Simulation summary

| compound | system | functional | remark | result |
|---|---|---|---|---|
| O_i point defect near the interface of a-HfO2 on a-InGaZn4O7 | amorphous InGaZn4O7 layer, 0.5 Å away from interface 1, bonded to 2 oxygen when the charge is +2, and to 2 hafnium and 1 zinc when it is -2 | HISS | one site in one model; a metastable level in HSE06; includes a wider rearrangement of the stack; the defect moves or rebonds away from this site; the same calculation in HSE06 missed its lab check | -1/-2 trap level above the valence band edge of amorphous InGaZn4O7 2.20 eV |
| N on O's site with added H near the interface of amorphous Al2O3 on amorphous InGaZn4O7 | 6.4 Å into the amorphous InGaZn4O7 from interface 1 | HSE06 | one site in one model; a metastable level; the glass itself may hold the carrier; includes a wider rearrangement of the stack; this method missed its lab check | +5/+4 trap level above the valence band edge of amorphous InGaZn4O7 1.59 eV |